First-principles data

amorphous SiO2 with 4.1 Si-CH3 per nm², recoil ejection of CH3 from the surface, 4.993 eV of recoil energy imparted along the outward normal to the entire CH3 moiety, attached via 1 C–Si bond with its C lying 0.82 Å beneath the topmost atom, 1.45 nm² simulation cell, 0 K, single run | r²SCAN molecular dynamics (remark: a learned potential made the glass) | normal kinetic energy of CH3 at 6.85 fs: 3.79 eV | normal kinetic energy of CH3 at 14.71 fs: 2.18 eV | normal kinetic energy of CH3 at 26.71 fs: 0.96 eV | normal kinetic energy of CH3 at 43.21 fs: 0.50 eV